DFT results

Ga5MoHf2 (space group No. 139) | DFT (r2SCAN) | field gradient Vzz (Hf): -18.6 ×10²¹ V/m² | field gradient's asymmetry (Hf): 0.02 | quadrupole coupling size (Hf): 1517 MHz | highest NQR line (Hf): 325 MHz | field gradient Vzz (Mo): 7.18 ×10²¹ V/m² | field gradient's asymmetry (Mo): 0.00
CrScF5 (space group No. 14) | r2SCAN+U | electrons per atom (filled shells, Sc 3d): 1.0 | band centre from the valence band top (filled shells, Sc 3d): -6.26 eV | electrons per atom (filled shells, Cr 3d): 4.3 | band centre from the valence band top (filled shells, Cr 3d): -1.18 eV | electrons per atom (filled shells, F 2p): 5.6 | band centre from the valence band top (filled shells, F 2p): -5.52 eV
Pd3NiTi2HfAs4 (space group No. 6) | DFT (r2SCAN) | mean Bader charge (Hf): 1.68 e | mean Bader charge (Ti): 1.47 e | mean Bader charge (Ni): -0.15 e | mean Bader charge (Pd): -0.42 e | mean Bader charge (As): -0.80 e
AlMoSi (space group No. 43) | DFT (r2SCAN) | nearest neighbours (Al–Si): 2.56 Å | nearest neighbours (Mo–Si): 2.58 Å
Ta6Co16Ge7 (space group Fm-3m) | DFT (r2SCAN) | field gradient Vzz (Ta): 5.88 ×10²¹ V/m² | field gradient's asymmetry (Ta): 0.00 | quadrupole coupling size (Ta): 451 MHz | highest NQR line (Ta): 96.7 MHz
Ag2NaCs3F9 (space group No. 164) | hybrid DFT (HSE06) | sizes of the largest moments within atomic spheres (Ag): 0.76 μB | sizes of the largest moments within atomic spheres (F): 0.21 μB
C12H12F5NO4Ti (space group No. 2) | r2SCAN+rVV10 | distance to the next valence band: 0.02 eV
Co2Zr3Mg (space group No. 123) | DFT (r2SCAN) | largest spin moment within a sphere: 1.57 μB
BiK3Se3 (space group No. 198) | r2SCAN+rVV10 | calculated band gap: 2.40 eV
PtRh3Mg4 (space group No. 139) | DFT (r2SCAN) | states at Fermi level with spin-orbit coupling: 0.40 per eV per atom | cohesive energy with spin-orbit coupling: 4.06 eV/atom
ZrBa2Se4 (space group No. 11) | hybrid DFT (HSE06) | calculated least direct gap: 2.76 eV | calculated band gap with spin-orbit coupling: 2.74 eV
Nb2AgSe2S4 (space group No. 12) | r2SCAN+rVV10 | states at the Fermi level: 0.60 per eV per atom
Hf4Co2In3Ga2 (space group P2/m) | DFT (r2SCAN) | electrons per atom (filled shells, In 5p): 2.2 | band centre from the Fermi level (filled shells, In 5p): -3.22 eV | electrons per atom (filled shells, Ga 4s): 1.1 | band centre from the Fermi level (filled shells, Ga 4s): -6.79 eV | electrons per atom (filled shells, Ga 4p): 2.3 | band centre from the Fermi level (filled shells, Ga 4p): -3.03 eV
Cd6SnO8 (space group Fm-3m) | DFT (r2SCAN) | bulk over shear modulus: 2.61 | longitudinal sound speed: 5.17 km/s | transverse sound speed: 2.60 km/s | mean sound speed: 2.92 km/s | Debye temperature: 363 K | minimum lattice thermal conductivity: 1.0 W/(m K)
potassium trithionate (space group No. 62) | DFT (r2SCAN) | hole mass (along b): 2.2 m_e | hole mass (along c): 27 m_e
TiP2S6 (space group No. 43) | r2SCAN+rVV10 | electron effective mass: 4.50 m_e
FeCs3Br5 (space group No. 140) | r2SCAN+U+rVV10 | magnetic moment: 0.44 μB/atom
PuIr3B2 (space group P6/mmm) | DFT (r2SCAN) | resistivity times mean free path along worst axis: 22.0 ×10⁻¹⁶ Ω m²
RhAc2K2O7 (space group No. 167) | DFT (r2SCAN) | nearest neighbours (Rh–O): 1.93 Å | nearest neighbours (Ac–O): 2.33 Å | nearest neighbours (K–O): 2.73 Å
AlPd5Ni2 (space group No. 55) | DFT (r2SCAN) | nearest neighbours (Pd–Al): 2.52 Å | nearest neighbours (Ni–Pd): 2.58 Å
SnMgLa (space group No. 129) | DFT (r2SCAN) | magnetic moment: 0.28 μB/atom
Bi2La6ON (space group No. 225) | r2SCAN+rVV10 | field gradient Vzz (La): -23.1 ×10²¹ V/m² | field gradient's asymmetry (La): 0.00 | quadrupole coupling size (La): 115 MHz | highest NQR line (La): 24.6 MHz | field gradient Vzz (Bi): 0.00 ×10²¹ V/m² | field gradient Vzz (O): 0.00 ×10²¹ V/m²
Ce2SF4 (space group No. 166) | r2SCAN+U | mean Bader charge (Ce): 2.26 e | mean Bader charge (S): -1.32 e | mean Bader charge (F): -0.80 e
BiMn2PaO8 (space group I-4m2) | r2SCAN+U | sizes of spin moments (with spin-orbit coupling, Mn): 2.43 μB